Calculated properties

With SevenNet-l3i5+D3(BJ) (machine-learned potential), we obtain for HgPtF6 (space group R-3, #148) a lowest zone-centre optic mode frequency (negative when imaginary) of 85.32 cm-1.

Calculations on cubic Cs$_{2}$LiRhF$_{6}$ (space group Fm$\bar{3}$m) with DFT-PBEsol (remark: without LO-TO splitting) yield a highest optical phonon frequency at Γ of 487 cm-1.

With DFT (LDA), we obtain for InGa3PSb3 (space group P3m1) a calculated E$_{g}$ of 0.00 eV.

With rVV10, we obtain for triclinic C$_{4}$H$_{20}$B$_{4}$Cl$_{2}$N$_{2}$O$_{6}$ (space group P$\bar{1}$) (+1.6% [010] uniaxial strain) a calculated direct band gap of 3.835 eV.

With AM05, we obtain for monoclinic W$_{3}$Ta$_{2}$TiAl$_{2}$ (space group Pm) (remark: doubtful: it includes the strain energy of another functional's geometry) an E$_{f}$ of -0.11 eV/atom.

With DFT-PBEsol, we obtain for tetragonal Y$_{3}$O$_{4}$Br (space group P4/mmm) (remark: doubtful) a hole conductivity effective mass (directional harmonic mean) of 1.130 mₑ.

With N12, we obtain for RbMnCl3 (space group P4/mbm) (spins parallel) a total magnetic moment per atom of 1.00 μB/atom.

Calculations on tetragonal K$_{3}$SiH$_{7}$ (space group P4/mbm) with SevenNet-l3i5 (machine-learned potential) yield a Hill shear modulus of 6.10 GPa, a Young's modulus (Voigt–Reuss–Hill average) of 14.40 GPa, an elastic stiffness c11 of 7.97 GPa, an elastic stiffness c12 of 3.49 GPa, an elastic stiffness c13 of 5.72 GPa and an elastic stiffness c33 of 37.88 GPa.